compound & space group & case & method & total spin magnetic moment of the cell [Bohr magnetons] & maximum local spin moment [Bohr magnetons] \\
\hline
MgSc4ZnO8 & R3m & In substituting for Zn, 1 in 4 & DFT (r2SCAN) & 1 & 0.170 \\
LaY4LuO9 & Cm & N substituting for O (next to 2 La and 3 Y), 1 in 27 & r2SCAN+rVV10 & 1 & 0.777 \\